Task: estimate the r2SCAN+rVV10 result for Ga2Cr7Te16 [R-3m].
Answer: heat of formation -0.32 eV atom⁻¹

Task: estimate the r2SCAN+rVV10 result for SiTeSe [I212121].
Answer: heat of formation -0.28 eV atom⁻¹

Task: estimate the r2SCAN result for InHf3N2 [P63/mmc].
Answer: heat of formation -1.37 eV atom⁻¹

Task: estimate the r2SCAN result for half-Heusler YPdSb.
Answer: heat of formation -1.24 eV atom⁻¹

Task: estimate the r2SCAN+U+rVV10 result for Cu13O7 [P2/c].
Answer: heat of formation -0.57 eV atom⁻¹

Q: What does r2SCAN give for Nb2CrB2 [P4/mbm]?
A: The heat of formation is -0.66 eV atom⁻¹.

Q: What does HSE06 give for NbO(AsO4) [P4/n]?
A: The heat of formation is -2.00 eV atom⁻¹.

Q: What does r2SCAN+rVV10 give for AgS2 [P21/c]?
A: The heat of formation is 0.04 eV atom⁻¹.

Task: estimate the r2SCAN+U result for NaBa8Cu3(AsO4)7(SO4) [Pm].
Answer: heat of formation -2.19 eV atom⁻¹

Q: What does r2SCAN+rVV10 give for Na3InSb2 [Ibam]?
A: The heat of formation is -0.47 eV atom⁻¹.

Task: estimate the r2SCAN result for LaNi2Si2 [I4/mmm].
Answer: heat of formation -0.78 eV atom⁻¹

Task: estimate the r2SCAN result for BaScGe [P4/nmm].
Answer: heat of formation -0.71 eV atom⁻¹